- Lu₂Sc₂Si₃ [P-6m2]: DFT (PBEsol) energy of formation -0.3 eV/atom